Computed values

Task: estimate the r2SCAN on HSE06 geometries result for the Ga–Ga complex (Ga(Si)–Ga(Si)) in diamond cubic Si in No. 227 (charge -1, spin 1/2, about D3d symmetry, nucleus: Si with 4 Si at 2.35 to 2.36 Å, 3.75 Å from the atom with the most spin, mean of 6 alike).
Answer: atomic spin population (Voronoi partitioning) 0.030 electrons

Q: What does r2SCAN give for the 13 O atoms (those within 4 Å of the defect) at an O vacancy (charge 0; the missing O was bonded to 2 Ga and 1 Zn; nearest metals Zn at 1.6 Å, Ga at 1.6 Å, Ga at 1.6 Å, Ga at 3.1 Å and Ga at 3.3 Å) in amorphous In-Ga-Zn oxide (In:Ga:Zn = 1:2:1) (remark: not checked against measurements; a learned potential made the glass)?
A: The average initial-state O 1s core-level binding energy shift relative to the same atoms in the defect-free structure is -0.07 eV.

Task: estimate the one-shot HSE06 on r2SCAN+rVV10 orbitals and geometries result for a substrate-free Hf₀.₅Zr₀.₅O₂ film 8 cation layers thick, cut parallel to the (1̄01) plane of the monoclinic P21/c crystal (Hf and Zr in alternate planes, with 2 H2O taken up on each face per 35 Å² cell) (remark: the same calculation in r2SCAN+rVV10 missed its lab check).
Answer: surface energy σ (mean of both faces, relative to the crystal and free H2O at 0 K) 0.13 J/m2 and total-energy change on adsorption per H₂O added to the pristine slab (negative if stabilizing) -1.409 eV

Task: estimate the DD-PBE0 on HSE06 geometries result for a Cu substitutional on Si in 4H-SiC (4H polytype, charge 0, spin 3/2, on the hexagonal site of Si, about C3v symmetry).
Answer: total spin-up minus spin-down population of the C atoms 2.12 electrons, total spin-up minus spin-down population of the Cu atoms 0.68 electrons and total spin-up minus spin-down population of the Si atoms 0.20 electrons

Task: estimate the r2SCAN+rVV10 result for a free-standing (110) film of 8 cation layers cut from monoclinic (P21/c) HfO2 (with 1 HCl taken up on each face per 38 Å² cell) (remark: not checked against measurements).
Answer: surface stress component parallel to the 5.25 Å lattice vector (positive = tensile) -1.01 N/m, transverse surface stress (90° to the 5.25 Å cell axis, tensile > 0) 0.80 N/m and absolute in-plane shear surface stress parallel to the 5.25 Å cell edge 0.12 N/m

Q: What does scalar-relativistic ωB97M-V give for an isolated neutral Mg–Cl atom pair (lowest electronic state found, relative to the separate atoms) (remark: not checked against measurements)?
A: The energy relative to the separated atoms at R = 0.9 Å is 81.47 eV, the energy relative to the separated atoms at R = 1 Å is 56.63 eV, the energy relative to the separated atoms at R = 1.1 Å is 39.62 eV, the energy relative to the separated atoms at R = 1.2 Å is 26.99 eV, the energy relative to the separated atoms at R = 1.3 Å is 17.45 eV and the energy relative to the separated atoms at R = 1.4 Å is 10.48 eV.

Q: What does LDA on r2SCAN+rVV10 geometries give for substitutional Ga on the Al site at the 180° domain wall lying in the (112̄0) plane of wurtzite AlN (the armchair inversion boundary, charge 0, one defect per 107 Å² of wall) (remark: not checked against measurements)?
A: The defect–domain-wall binding energy (positive = attractive) is 0.001 eV and the unsigned energy difference of the defect between the two domains is 0.000 eV.

Task: estimate the ωB97M-V//ωB97X-D3(BJ) result for cleavage of the Rh(CO)₃–SiH₃ bond in gas-phase Rh(SiH₃)(CO)₃ (remark: not checked against measurements).
Answer: bond dissociation energy D_0 2.91 eV

Task: estimate the HSE06-D3//r2SCAN+rVV10 result for AlMe2Cl adsorbed on Ge(100)-(2×1), with one SH and one H on each dimer, and every SH on the same side of the row (coverage 0.78 per nm², intact) (remark: not checked against measurements; counts from the monomer, though the vapour can be largely dimers).
Answer: adsorption energy, defined as E(adsorbate/surface) − E(surface) − E(free adsorbate) -1.13 eV

Task: estimate the r2SCAN result for a Ga atom (bonded to 4 O; 3.51 Å from the defect) at interstitial H (charge +1; as a hydroxyl; nearest metals Ga at 2.5 Å, Zn at 2.5 Å, In at 3.0 Å, Ga at 3.4 Å and In at 3.4 Å) in amorphous In-Ga-Zn-O (In:Ga:Zn = 1:4:1) (remark: such values missed their lab check; a learned potential made the glass).
Answer: ⁷¹Ga quadrupole coupling constant (C_Q) 16.3 MHz and quadrupolar asymmetry parameter η_Q 0.33

Q: What does r2SCAN give for a free-standing 1.2 nm thick (110) film of TiN in Fm-3m (8 atomic layers, 300 K, current along [1-10]) (remark: not checked against measurements)?
A: The Sharvin conductance per unit width is 11.9 G₀/nm, the area-normalized ballistic conductance is 0.771 ×10¹⁵ S/m², the area-normalized ballistic conductance relative to bulk is 0.614 and the σ/σ_bulk (same constant τ) is 0.326.

Task: estimate the CCSD(T)//PBE0-D3(BJ) result for the gas-phase reaction Ru(PhEt)(cod) → Ru(PhEt) + cod (PhEt: ethylbenzene, cod: 1,5-cyclooctadiene) (remark: not checked against measurements).
Answer: ΔH_diss(298 K) of the bond 394.5 kJ/mol

Task: estimate the r2SCAN result for an unsupported 0.56-nm-thick nanosheet with (111) faces, made of cubic PtAl in No. 198 (8 atomic layers, unlike faces with the top one Pt-terminated and cut 0.87 Å above the next Al layer) (remark: this method missed its lab check on elements' work functions).
Answer: average work function of the top and bottom surfaces 4.76 eV

Task: estimate the ωB97M-V/SMD//B3LYP-D4 with no outer waters result for the aqueous conversion of [Pb(NO3)(OH)(H2O)2] (roughly square pyramidal, singlet, ligand bound by 2 O) to [Pb(NO3)(OH)] (trigonal pyramidal, singlet, ligand bound by 2 O) (balanced by liquid water; ligand, in any protonation state: nitrate) (remark: not checked against measurements).
Answer: standard Gibbs energy change at 25 °C -1.5 kJ/mol

Task: estimate the r2SCAN result for a Cu substitutional on Ir in tetragonal IrO₂ in No. 136 (remark: not checked against measurements; a structure wasn't relaxed in its final electronic state).
Answer: solution energy of Cu relative to bulk Cu and bulk Ir 0.99 eV

Task: estimate the rev-vdW-DF2 result for Y on Mo's site beside a vacancy of S in free-standing monolayer 2H-MoS2 (remark: not checked against measurements).
Answer: E_bind for neutral pair from neutral constituents (energy released on pairing) 0.69 eV